Calculated properties

Crystal; Symmetry; Functional; Remark; Result; lab value
Ga7N5P2; I-4m2, tetragonal; r2SCAN; -; "density ρ 5.405 g/cm3; average nearest-neighbor distance 2.036 Å; lattice constant a 3.396 Å; unit-cell edge length c 33.04 Å; average distance from the Ga site to its first coordination shell 1.999 Å"; -
KCrF2Cl2; P4/mmm; r2SCAN; not the ground state; "density ρ 2.794 g/cm3; average nearest-neighbor distance 2.274 Å; lattice constant a 3.857 Å; unit-cell edge length c 7.990 Å; average nearest-neighbor distance at the 4-coordinate Cr site 1.929 Å"; -
wurtzite ZnO; -; PBEsol; -; "density ρ 5.697 g/cm3; average nearest-neighbor distance 1.973 Å; lattice constant a 3.238 Å; unit-cell edge length c 5.225 Å; average nearest-neighbor distance at the 4-coordinate Zn site 1.975 Å"; density 5.6 g/cm³ (zincite), a = 3.25, c = 5.2 Å
Al4CoRu2; R-3m, rhombohedral; r2SCAN; -; "density ρ 6.200 g/cm3; average nearest-neighbor distance 2.504 Å; lattice constant a 4.144 Å; unit-cell edge length c 19.93 Å; average nearest-neighbor distance at the 14-coordinate Co site 2.692 Å"; -
cubic LaAlO3; Pm-3m; r2SCAN; -; "density ρ 6.556 g/cm3; average nearest-neighbor distance 2.049 Å; lattice constant a 3.784 Å; average nearest-neighbor distance at the 6-coordinate Al site 1.892 Å"; "a = 3.818 Å (ideal cubic perovskite); LaAlO3 (rhombohedral perovskite, R-3c): density 6.51 g/cm³"
CrCl3; Pm-3m, cubic; r2SCAN; not the ground state; "density ρ 2.532 g/cm3; average nearest-neighbor distance 2.350 Å; lattice constant a 4.700 Å; average nearest-neighbor distance at the 6-coordinate Cr site 2.350 Å"; CrCl3 (hexagonal): density 2.87 g/cm³ (298 K)
TiN2O6F2; P-3m1, trigonal; r2SCAN+D3(BJ); -; "density ρ 2.949 g/cm3; average nearest-neighbor distance 1.403 Å; lattice constant a 4.884 Å; unit-cell edge length c 5.720 Å; average nearest-neighbor distance at the 4-coordinate N site 1.363 Å"; -
Sn4Mg4TeSSe6; Cm, monoclinic; PBEsol; -; "density ρ 4.604 g/cm3; average nearest-neighbor distance 2.658 Å; lattice constant a 29.37 Å; cell parameter along the b axis 4.208 Å; unit-cell edge length c 7.251 Å; angle β between the conventional lattice vectors a and c 104.0 °"; -